formula  space group  case  method  remark  result
interstitial O in amorphous In-Ga-Zn oxide (In:Ga:Zn = 5:1:6)  -  at a site where it rests at charge 0 as a peroxide ion, with O bonded to Zn at 1.97 Å, Zn at 1.99 Å, and O bonded to In at 2.15 Å, In at 2.24 Å  HSE06 (relaxed in HSE06)  a learned potential made the glass; not checked against measurements, and a related check on crystals missed; one site in one model; includes a lasting rearrangement of the glass; a lower form of another sort isn't counted  (-/2-) double acceptor level below the conduction band 1.27 eV; (-/2-) double acceptor level above the valence band 1.02 eV
the product complex of the gas-phase ligand exchange AlF3 + BBr3 → AlBrF2 + BBr2F  -  singlet  ωB97M-V//ωB97X-D3(BJ)  not checked against measurements  relative enthalpy at 298 K (vs. separated reactants) -127.4 kJ/mol
bare rutile TiO2(110)  -  ordered monolayer of the phosphonic acid C11H25O3P (R-PO(OH)2 → RPO3H* + H*, R = undecyl, H* on a surface anion), 3.49 molecules per nm², 2 per cell  optB88-vdW on rev-vdW-DF2 geometries  this kind of calculation missed its lab check; sensitive to the slab's thickness; such changes were mostly too negative; protons moved, so the layer isn't quite the equation's product  coating-induced work function change Δφ from the vacuum level shift under flat-band conditions -1.41 eV
P63mc 4H-SiC with 6.25% Mn occupancy of the Si sublattice (3.0×10²¹ cm⁻³)  -  periodic array of neutral dopants, site beside 4 C (quasi-cubic), at the undoped r2SCAN lattice, site symmetry 3m, no spin-orbit coupling  LAK on r2SCAN geometries  not checked against measurements; another form is close in energy, and other methods may prefer it  calculated mean energy of the lowest majority-spin Mn d level in the gap above the valence band edge 1.44 eV; calculated bottom of the lowest majority-spin Mn d level in the gap (above the valence band edge) 0.64 eV; calculated top of the lowest majority-spin Mn d level in the gap above the valence band edge 2.31 eV; occupancy of the lowest-lying majority-spin Mn d gap state 54 %; share on Mn of the lowest majority-spin Mn d level in the gap 55 %
H-passivated Si(100)-2×1 surface made up of H–Si–Si–H dimers  -  band of the umbrella of CH3 bonded to O (2 modes per cell) at the reacting site after the step Si-H* + SiPh(OMe)3 → Si-SiPh(OMe)2* + MeOH, 1.2 nm² cell  r2SCAN+rVV10  the product may have lower forms  intensity-weighted ⟨ν̃_harm⟩ 1461 cm⁻¹; vibrational wavenumber in the harmonic approximation with hydrogen exchanged for deuterium 1104 cm⁻¹
elementary step Ni(CH₂CHCH₂)* + * → Ni(CH₂CHCH)* + H* on Ni₂Al₃(101̄1) with Al termination  -  -  harmonic transition-state theory on r2SCAN+rVV10//rev-vdW-DF2  the same calculation in rev-vdW-DF2 missed its lab check on barriers  log10 of the forward rate constant in s⁻¹ at 200 °C 2.7; log10 of the forward rate constant in s⁻¹ at 300 °C 4.4; log10 of the forward rate constant in s⁻¹ at 400 °C 5.6; log10 of the reverse reaction rate per site in s⁻¹ at unit coverages and 300 °C 4.8
AlH(CH3)2 adsorbed on Al/Ru-terminated RuAl(110)  -  -  detailed balance with unit sticking on optB88-vdW//rev-vdW-DF2  the same calculation in rev-vdW-DF2 missed its lab check on binding energies; some starts fell apart, so it may be short-lived  log10(k_des/s⁻¹) at 200 °C -10.2; log10(k_des/s⁻¹) at 300 °C -5.3; log10(k_des/s⁻¹) at 400 °C -2.0
bare (0001) β-Si₃N₄  -  F atom (in C2F3; bonded to C; F-C 1.37 Å; one of 2 alike) of reacted hexafluorobutadiene (split into C2F3 (on N and Si), C2F2 (on N and Si) and F (on Si)), coverage 0.67 per nm²  r2SCAN ΔSCF on r2SCAN+rVV10 geometries  its lab check passed, but had no case like this; the surface is metastable, as it has a lower form; other products may be lower; less sure, as electrons probably drifted into a level that the hole pulls down  F 1s BE (vs. E_vac of the adsorbate-free surface, one-point calibration to experiment) 692.09 eV
amorphous SiBCN with 8% H (modelled as Si28B24N54C8H10)  -  reaction Si-N + CH3OH → Si-OCH3 + H-N of one molecule with one Si-N bond, at one 1.75 Å bond picked as typical, with the attacked Si bonded to 4 N, and the leaving N to 3 Si at angles of 99° and 125° to the bond  PBE0-D3(BJ) on r2SCAN+rVV10 geometries  the glass is a bond-switching model; this glass's gap and easiest reactions may be those of defects  calculated band gap at Γ of the host cell before the molecule is added 3.82 eV; calculated E_g(Γ) of the cell in the reactant complex 3.84 eV
GaP (gallium monophosphide)  -  vacant P site paired with Si incorporated on the Ga sublattice, charge +1, spin 1/2, about Cs symmetry, nucleus: Si with 3 P at 2.29 Å, part of the defect and with the most spin  HSE06  this charge is never the stable one  net spin within the atom's Voronoi cell 0.378 electrons; s-orbital spin population in the atom's PAW sphere 0.068 electrons; integrated p spin density inside the atomic PAW sphere 0.117 electrons; d-projected spin magnetization within the atom's PAW sphere -0.001 electrons
reaction Ir(EtCp)(CO)2* → Ir(CO)2* + (EtCp)* on Ir(111) precovered with 1.9 (EtCp) per nm²  -  1.61 nm² cell  harmonic transition-state theory on RPBE//rev-vdW-DF2  the barrier may be too high, as the path starts above the reactants' lowest state; may be too fast, as any rise to the separated fragments isn't counted  log10(s_r) at 300 °C, with s_r the reactive sticking coefficient without blocking by the layer -15.8
cubic diamond (carbon)  -  Li at a substitutional site, charge +1, spin 1, about C3v symmetry, nucleus: C with 4 C at 1.54 to 1.55 Å, 2.36 Å from the atom with the most spin, mean of 3 alike  PBEsol on HSE06 geometries  may be spin-contaminated  isotropic ¹³C hyperfine coupling constant 11.0 MHz; axial component b of the carbon-13 hyperfine tensor (A∥ = a + 2b) 2.56 MHz; net spin within the atom's Voronoi cell 0.037 electrons
gaseous GaBr3(OMe2)  -  name: tribromo(dimethyl ether)gallium  G0W0@ωB97X-D3(BJ)//ωB97X-D3(BJ)  not checked against measurements  electron binding energy of occupied level 20, numbered downward from the highest with degenerate levels taken together 33.9 eV
reaction of the F⁻ anion with SiF₃–OSiH₃ (model compound for SiO₂) that cleaves the Si–O linkage in water  -  4 further explicit waters, etchant at 1 mol/L, an alternative to the lowest path found, associative path  ωB97M-V/C-PCM//B3LYP-D4  this method missed its lab check; rough, as a constrained structure stands in for a saddle  Δ‡G at 25 °C (greatest increase from the reactants or any preceding local minimum) 35.2 kJ/mol
amorphous In-Ga-Zn oxide (In:Ga:Zn = 3:1:1)  -  metal atom (of those within 4 Å) whose 1s level changes most at interstitial H (charge +1)  r2SCAN ΔSCF  not checked against measurements; a learned potential made the glass; without the cell's charged background, about 0.2 eV higher per unit of positive charge  average Ga 2p binding energy shift for 4 sites occupied by Ga, with respect to the Ga average in the defect-free film 0.15 eV; ΔE_B(Ga 2p) relative to the Ga average in the defect-free film (minimum of 4 Ga sites) 0.00 eV; Ga 2p core-level shift (CLS) from the mean Ga 2p BE of the defect-free film, maximum across the 4 sites that are Ga 0.28 eV
polar orthorhombic Hf₀.₅Zr₀.₅O₂ with Ce substituting for 12.5% of the cations  -  (111) film at +2% biaxial strain, one quasi-random Hf14Zr14Ce4O64 cell, lowest unconstrained path found for polarization reversal in 32 formula units  HSE06 on r2SCAN+rVV10 geometries  not checked against measurements  polarization reversal barrier 15.8 meV per formula unit
aqueous cleavage of the Si-O bond of Si(OH)3-OAs(OH)2 (a cluster model of arsenic-doped oxide) by two HF  -  3 further explicit waters, etchant at 1 mol/L, its parts already together, associative path  ωB97M-V/SMD//B3LYP-D4  this method missed its lab check  Δ‡G at 25 °C (greatest increase from the reactants or any preceding local minimum) 54.6 kJ/mol; base-10 logarithm of the per-bond Eyring rate in s⁻¹ at 25 °C and a pre-associated etchant concentration of 1 mol L⁻¹ 3.2
fivefold site of GaF₃(011̄2)  -  reaction Ga* + 3 F* + PEt3(g) → Ga vacancy + GaF3(PEt3)(g) at a top Ga atom (originally bonded to 5 F), 2.01 nm² cell  r2SCAN+rVV10  not checked against measurements  overall energy of reaction per atom etched 2.76 eV
near-interface Al_Ga in an a-Al₂O₃/a-InGaZnO₄ stack  -  1.1 Å into the amorphous InGaZnO4 from interface 1, at a site bonded to 4 O  r²SCAN  one site in one model; shallow levels aren't counted  most stable defect charge state with the Fermi energy at the amorphous InGaZnO₄ valence-band edge 1 e; stable charge state with the Fermi level at the conduction band minimum of a-InGaZnO₄ 0.00 e
α-cristobalite SiO₂(101) surface with 4.9 single silanol groups per nm²  -  band of the bend of CH bonded to two C and Ir (mixed with the C-C stretch of CH2 bonded to two C; the 5th highest in wavenumber of 8 such; 2 modes per cell) at the reacting site after the step O-H* + Ir(EtCp)(cod) → O-Ir(cod)* + EtCpH (cod = 1,5-cyclooctadiene), 1.6 nm² cell  rev-vdW-DF2  not checked against measurements; the product may have lower forms  surface-normal component of the infrared intensity per cell 3.9 km/mol
Si adatom on Cu(110)  -  -  r2SCAN+rVV10  this method missed its lab check on barriers  adatom migration barrier for hopping in the most favourable direction 0.333 eV; adatom migration barrier for hopping in the second most favourable direction 1.641 eV; barrier for replacement of a surface-layer atom by the adatom (exchange process) 0.332 eV
gas-phase reaction Mo(MeCp)(CO)(NO) + Si(OH)(OSiH3)3 → MoH(OSi(OSiH3)3)(MeCp)(CO)(NO)  -  second reactant: a molecular model of a lone silanol; surface modeled: silica  ωB97M-V//ωB97X-D3(BJ)  not checked against measurements; the path may end in a higher isomer of the product  ΔH_r(T = 298 K) -126.0 kJ/mol; reaction Gibbs energy Δ_rG at 100 °C and 1 bar -40.5 kJ/mol; reaction Gibbs energy Δ_rG at 200 °C and 1 bar -17.1 kJ/mol; reaction Gibbs energy Δ_rG at 300 °C and 1 bar 6.2 kJ/mol; reaction Gibbs energy Δ_rG at 400 °C and 1 bar 29.4 kJ/mol
hydroxylated monoclinic HfO2(-111), with 2.3 terminal OH and 2.3 bridging OH per nm²  -  C atom (in C10H14IrO4; bonded to O and 2 C; one of 4 alike) of the adsorbed product of the step O-H* + Ir(acac)3 → O-Ir(acac)2* + Hacac, coverage 0.76 per nm²  PBEsol ΔSCF on r2SCAN+rVV10 geometries  not checked against measurements; the product may have lower forms; less sure, as electrons probably drifted into a level that the hole pulls down  core-level C 1s binding-energy shift (relative to C bonded to O and 2 C in gaseous Ir(acac)3) 0.02 eV
amorphous In-Zn oxide (In:Zn = 2:1)  -  O atom (bonded to 3 In and 1 Zn at 1.99 to 2.22 Å), defect-free, quenched sample 3  HSE06 on r2SCAN geometries  such values missed their lab check; a learned potential made the glass  ¹⁷O quadrupolar coupling constant C_Q 2.20 MHz
a-In–Ga–Zn–O with cation ratio In:Ga:Zn = 5:1:3  -  O atom (bonded to 3 In; 3.74 Å from the defect) at interstitial H (charge -1; as a hydroxyl; nearest metals In at 2.3 Å, Zn at 2.5 Å, In at 2.5 Å, In at 2.7 Å and Zn at 3.0 Å)  LAK on r2SCAN geometries  such values missed their lab check; a learned potential made the glass; metals trap two of the electrons, and in HSE06 such forms are almost never as stable as charge +1; includes a lasting rearrangement of the glass  ¹⁷O quadrupolar coupling constant C_Q 5.07 MHz
surface dissociation step CH₃CNC(CH₂)CH₂* + * → CH₂C(CH₂)NCCH₂* + H* on Co/Si-terminated CoSi₂(110)  -  -  rev-vdW-DF2  this method missed its lab check; the surface itself rearranges  activation barrier relative to the adsorbed reactant 0.58 eV
In-Zn-O in the amorphous phase (In:Zn at. ratio 5:1)  -  O atom (bonded to 4 In; 3.60 Å from the defect) at an O vacancy (charge 0; the missing O was bonded to 3 In; nearest metals In at 1.5 Å, In at 1.9 Å, In at 2.7 Å, In at 2.8 Å and Zn at 2.9 Å)  HSE06 on r2SCAN geometries  such values missed their lab check; a learned potential made the glass  ¹⁷O quadrupolar coupling constant C_Q 2.25 MHz
In-Ga-O in the amorphous phase (In:Ga at. ratio 1:5)  -  Ga atom (bonded to 5 O; 3.79 Å from the defect) at interstitial H (charge -1; as a hydroxyl; nearest metals Ga at 2.6 Å, Ga at 2.6 Å, Ga at 2.8 Å, Ga at 2.8 Å and In at 3.0 Å)  LAK on r2SCAN geometries  such values missed their lab check; a learned potential made the glass; the structure isn't a minimum in HSE06; metals trap two of the electrons, and in HSE06 such forms are almost never as stable as charge +1; includes a lasting rearrangement of the glass  C_Q(⁷¹Ga) 27.0 MHz
the gas-phase oxidative addition RhCl(PF3) + PH3 → RhH(PH2)Cl(PF3)  -  -  PBE0-D3(BJ)//ωB97X-D3(BJ)  the same calculation in ωB97M-V missed its lab check on transition metals' reaction enthalpies; a species has a lower, rearranged form  ΔH_r(T = 298 K) -148.2 kJ/mol
[TeO(HO₂)(OH)₂]⁻(aq)  -  seesaw, singlet, ligand bound by 1 O, protonated at O; ligand, in any protonation state: peroxide  ωB97M-V/SMD//B3LYP-D4 with no outer waters  -  WBI between Te and the ligand's donor O 0.43; tellurium–oxo Wiberg bond order (WBO) 1.03; lowest Wiberg index between tellurium and a hydroxo ligand 0.54; Te–OH Wiberg bond order (highest value) 0.65
monoclinic ZrO2  P21/c  Ru on Zr's site, charge -3, spin 1/2, about C1 symmetry, nucleus: Zr with 7 O at 2.01 to 2.30 Å and 1 Ru at 2.79 Å, 2.79 Å from the atom with the most spin  r2SCAN on HSE06 geometries  hardly checked against measurements for such a metal; this charge is never the stable one; the isotropic part is numerically unsure by about 3 MHz; the isotropic part lacks core polarization; in a test radical the isotropic part was over 25% off the all-electron value  isotropic ⁹¹Zr HFCC 2.00 MHz
the transition state of the gas-phase oxidative addition Mo(CH2CHCHCH2)2 + H2O → MoH(CH2CHCHCH2)2(OH)  -  singlet path  ωB97X-D3(BJ)  -  breaking O–H bond length 1.36 Å; Mayer bond order (MBO) of the O–H bond being broken 0.36; r_Mo–O (forming bond) 2.13 Å; Mayer bond order (MBO) of the Mo–O bond being formed 0.57; r_Mo–H (forming bond) 1.70 Å; Mayer bond order (MBO) of the Mo–H bond being formed 0.49